DFT results

According to r2SCAN+rVV10 with HSE06 band edges, monolayer SrFI stacked on monolayer GeS has a conduction band offset of the top layer with respect to the bottom layer of 1.28 eV.
According to HSE06 with r2SCAN's spin-orbit shift, monolayer BiOCl stacked on monolayer PtTeSe has a calculated band gap Eg of the bottom layer of 1.13 eV and a calculated band gap Eg of the top layer of 3.51 eV.
At the r2SCAN+rVV10 with HSE06 band edges level, Nd2O2S(0001) [P-3m1] on top of Si(111) [Fd-3m], coincidence cell 2 (remark: 4f levels left out) shows a valence band offset of the film with respect to the substrate of -2.28 eV and a conduction band offset of the film with respect to the substrate of 0.493 eV.
At the r2SCAN+rVV10 level, Sn(100) [I4_1/amd] grown on KInTe2(100) [I4/mcm] shows a d_min (film–substrate) of 3.27 Å and an interfacial dipole of -0.0962 eV.
At the r2SCAN+rVV10 level, SrF2(111) [Fm-3m] grown on Bi2Se3O10(100) [C2/c] shows a work per unit area to separate the interface into two free surfaces of 0.462 J m-2, a d_min (film–substrate) of 2.05 Å and an interfacial dipole of -0.860 eV.
At the r2SCAN+rVV10 with HSE06 band edges level, RbF(100) [Fm-3m] on top of Ge(100) [Fd-3m] shows a valence band offset of the film with respect to the substrate of -5.82 eV and a conduction band offset of the film with respect to the substrate of 1.25 eV.
According to r2SCAN+rVV10 with HSE06 band edges, a Mg(0001) [P6_3/mmc] contact on Si3N4(10-10) [P31c] (remark: this method failed a lab check: a barrier's change between two metals on one substrate) has an n-type barrier height of 3.83 eV and a p-type barrier height of 2.31 eV.
According to G0W0 with spin-orbit coupling, Be2Ge2AsP3 [C2] has a calculated energy band gap of 1.7 eV.
According to r2SCAN+rVV10, Cu2ZnSiTe4(103) [I-42m] grown on Al2O3(100) [C2/m] has a work per unit area to separate the interface into two free surfaces of 0.272 J m-2, a d_min (film–substrate) of 2.10 Å and an interfacial dipole of 0.264 eV.
At the DFT-r2SCAN level, the (0001) facet of Hf2ZnN [P6_3/mmc] shows a γ_surf of 1.9 J m-2.
At the r2SCAN+rVV10 with HSE06 band edges level, Ca2Si(001) [Pnma] on top of MgSe(100) [Fm-3m] shows a valence band offset of the film with respect to the substrate of 1.97 eV and a conduction band offset of the film with respect to the substrate of 0.112 eV.
According to DFT-r2SCAN, titanium arsenide [P6_3/mmc] has a bulk modulus of 127 GPa.
At the r2SCAN+rVV10 level, Ca3AsN(100) [Pnma] grown on GaP(110) [F-43m] shows a work per unit area to separate the interface into two free surfaces of 1.09 J m-2, a d_min (film–substrate) of 1.92 Å and an interfacial dipole of -2.87 eV.
According to r2SCAN+rVV10 with HSE06 band edges, a VRh3(111) [Pm-3m] contact on SrSb2O6(11-20) [P-31m] (remark: this method failed a lab check: a barrier's change between two metals on one substrate) has an n-type barrier height of 1.07 eV and a p-type barrier height of 3.79 eV.
At the r2SCAN+rVV10 level, Zr3GeO8(001) [I-42m] grown on TeO3(01-12) [R-3c] shows a work per unit area to separate the interface into two free surfaces of 2.47 J m-2, a d_min (film–substrate) of 1.92 Å and an interfacial dipole of -1.56 eV.
At the r2SCAN+rVV10 level, Ca2Si(001) [Pnma] grown on LaSF(001) [P4/nmm] shows a work per unit area to separate the interface into two free surfaces of 0.860 J m-2, a d_min (film–substrate) of 2.70 Å and an interfacial dipole of -1.51 eV.
At the HSE06 + spin-orbit coupling level, the In0.1875Al0.125Ga0.6875As/Al0.1875Ga0.8125As0.875P0.125 heterojunction on GaAs(001) shows a conduction band offset of the second layer with respect to the first layer of 0.246 eV, a valence band offset of the first layer with respect to the second layer of 0.160 eV, a calculated band gap Eg of the first layer of 1.23 eV and a calculated band gap Eg of the second layer of 1.64 eV.
At the r2SCAN+rVV10 with HSE06 band edges level, a Nb(100) [Im-3m] contact on InGaO3(10-12) [P6_3/mmc] (remark: this method failed a lab check: a barrier's change between two metals on one substrate) shows an n-type barrier height of -0.233 eV and a p-type barrier height of 3.53 eV.
According to r2SCAN+rVV10, K3OI(110) [Pm-3m] grown on CuInSe2(101) [I-42d] has a work per unit area to separate the interface into two free surfaces of 0.701 J m-2, a d_min (film–substrate) of 1.96 Å and an interfacial dipole of -3.14 eV.
At the DFT-r2SCAN level, FePd on a ZrO2 substrate (remark: a learned potential made the glass; this method failed a lab check: effective work function on HfO₂) shows a gate electrode EWF of 4.59 eV.
According to r2SCAN+rVV10, TeO2(101) [P4_12_12] grown on CaSb2O6(11-20) [P-31m] has a work per unit area to separate the interface into two free surfaces of 1.29 J m-2, a d_min (film–substrate) of 1.98 Å and an interfacial dipole of -0.590 eV.
At the r2SCAN+rVV10 level, P-4m2 AlGaAs2(100) [zincblende (110)] on P63mc InN(11-20) shows a work per unit area to separate the interface into two free surfaces of 1.54 J m-2, a d_min (film–substrate) of 1.84 Å and an interfacial dipole of 0.524 eV.
At the DFT-r2SCAN level, Cd4Te2SeS [I-42m] shows a bulk modulus of 47 GPa.
At the r2SCAN+rVV10 with HSE06 band edges level, In(101) on HfSiO4(101) shows an n-type barrier height of 2.91 eV.
According to r2SCAN+rVV10, In(110) [I4/mmm] grown on ZnS(100) [F-43m] (remark: this method failed a lab check: work of separation) has a work per unit area to separate the interface into two free surfaces of 0.915 J m-2.
According to r2SCAN+rVV10, LaPd3(110) [Pm-3m] grown on Na(110) [Im-3m], coincidence cell 4 has a work per unit area to separate the interface into two free surfaces of 1.65 J m-2, a d_min (film–substrate) of 2.85 Å and a work function difference (film minus the substrate) of 1.29 eV.
According to DFT-r2SCAN, Ir in contact with GaAs(110) has an energy per unit interface area of 1.02 J m-2.
At the r2SCAN+rVV10 with HSE06 band edges level, CaO2(001) [I4/mmm] on top of CaWO4(001) [I4_1/a] shows a valence band offset of the film with respect to the substrate of 2.25 eV and a conduction band offset of the film with respect to the substrate of 1.78 eV.
According to r2SCAN with HSE06 band edges, Bi on SiGe(110) has an n-type barrier height of 0.737 eV and a p-type barrier height of 0.297 eV.
According to r2SCAN+rVV10 with HSE06 band edges, a Rh(110) [Fm-3m] contact on Mg2V2O7(001) [P-1] (remark: this method failed a lab check: a barrier's change between two metals on one substrate) has an n-type barrier height of 0.456 eV and a p-type barrier height of 3.77 eV.
At the r2SCAN+rVV10 with HSE06 band edges level, Ba3P2O8(0001) [R-3m] on top of MoSe2(0001) [P6_3/mmc] shows a valence band offset of the film with respect to the substrate of -0.502 eV and a conduction band offset of the film with respect to the substrate of 5.15 eV.
At the r2SCAN+rVV10 level, Fm-3m Ag(100) on Fm-3m MgS(100) shows a d_min (film–substrate) of 2.68 Å and an interfacial dipole of 0.728 eV.